formula  space group  case  method  remark  result  measured
Mo4SSeTe6  P3m1  -  rev-vdW-DF2  doubtful: the gap is so narrow that the bands may be crossed or inverted  calculated energy gap 0.02 eV  -
MgLa2O4  I4/mmm  +2.25% shear strain between [110] and [001]  DFT (PBEsol)  -  mean nearest-neighbour (NN) spacing 2.119 Å; min. La–1NN distance 2.304 Å; distance from La to its farthest first-shell neighbor 2.816 Å  -
CaIn2  P63/mmc  +1.5% biaxial strain in the (10-10) plane  PET-OMat-S (machine-learned potential)  -  volume per atom 28.4 A^3/atom  -
CuAlO2  R3m  -  MACE-MPA-0 (machine-learned potential)  -  polycrystalline shear modulus in the Voigt-Reuss-Hill approximation 32.41 GPa; Hill-averaged Young's modulus 88.59 GPa; second-order elastic constant C11 201.8 GPa; second-order elastic constant C12 109.9 GPa; second-order elastic constant C13 80.07 GPa; second-order elastic constant C33 114.3 GPa  -
GaAs  F-43m  on the lattice of GaP  LAK  -  calculated smallest valence-to-conduction band gap at the same k-point 2.108 eV  unstrained GaAs (sphalerite, F-43m): band gap = 1.43 eV (at Γ)
Pt4Na7Sb  R3  -  MACE-MPA-0 (machine-learned potential)  -  enthalpy of formation -0.09 eV atom⁻¹  -
In3As2Sb  P1  -  DFT (PBEsol)  doubtful: it relaxed to a cell whose proportions differ from the given one's by over 8%  enthalpy of formation -0.14 eV atom⁻¹  -
Co2Al5  P63/mmc  +0.8% biaxial strain in the (0001) plane  PET-MAD-S 1.6 (machine-learned potential)  -  energy relative to the unstrained structure 1.353 meV/atom; mean biaxial stress (tension positive) 1.985 GPa  -
SnF2  P41212  -0.8% uniaxial strain along [100]  hybrid DFT (HSE06)  -  calculated smallest valence-to-conduction band gap at the same k-point 4.960 eV  -
BiAsN2F2  C2/c  +4.5% shear strain between [001] and [010]  PBE0@PBE  -  calculated smallest valence-to-conduction band gap at the same k-point 3.890 eV  -
YSc2Al3N6  C2/m  +2% biaxial strain in the (001) plane  DFT (PBEsol)  -  CBM effective mass 0.37 mₑ  -
Fe2Co2N  P4/mmm  -3.6% biaxial strain in the (001) plane, other dimensions held  PET-OMat-S (machine-learned potential)  -  energy relative to the unstrained structure 36.81 meV/atom; mean biaxial stress (tension positive) -15.28 GPa  -
NaBiS2  I41/amd  +2% biaxial strain in the (001) plane  DFT (PBEsol)  -  cell parameter a 5.734 Å; c-axis lattice parameter 11.52 Å; mass per unit volume 5.192 g/cm³; mean nearest-neighbour (NN) spacing 2.807 Å; min. Bi–1NN distance 2.787 Å; distance from Bi to its farthest first-shell neighbor 2.869 Å  -
1T-HfSe2  P-3m1  +3% biaxial strain in the (0001) plane, other dimensions held  PBE+D3(BJ)  doubtful  hole eff. mass (directional harmonic avg.) 0.459 mₑ  -
In4P2AsSb  P-4m2  -  MACE-MPA-0 (machine-learned potential)  without LO-TO splitting  highest optical phonon frequency at Γ 296 cm⁻¹  -
PbMgSSe  P3m1  -  HSE06@PBE  -  calculated energy gap 1.19 eV  -